According to r2SCAN, Y3ZnIn2Al3 [P-62m] has a density of states N(E) averaged over approximately EF ± 0.2 eV of 0.386 states/eV per atom.
According to PBEsol, Si₉C [R3m, #160] has a density of states N(E) averaged over approximately EF ± 0.2 eV of 0.079 states/eV per atom.
According to r²SCAN+SOC, IrPt5 [C2/m] has a density of states N(E) averaged over approximately EF ± 0.2 eV of 1.431 states/eV per atom.
According to PBEsol, TiRh₂Al₃ [P4/mmm, #123] has a density of states N(E) averaged over approximately EF ± 0.2 eV of 0.411 states/eV per atom, a modulus of rigidity (Hill average) of 90.83 GPa, a modulus of elasticity (Hill average) of 230.4 GPa, an elastic stiffness coefficient c11 of 293.6 GPa, an elastic stiffness coefficient c12 of 92.53 GPa and an elastic stiffness coefficient c13 of 131.2 GPa.